crystal	case	method	remark	thermodynamic charge-state transition energy (0/-1) measured from the valence band top of amorphous Si3N4 [eV]	thermodynamic charge-state transition energy (-1/-2) measured from the valence band top of amorphous Si3N4 [eV]
B-for-Si substitution at an undercoordinated Si site (three Si–N back bonds, one dangling bond) near the interface in SiO2-capped Si3N4	distance from interface 1 into the amorphous Si3N4: 6.8 Å	TASK	one site in one model; a metastable level in HSE06; the same calculation in HSE06 missed its lab check	3.15	2.04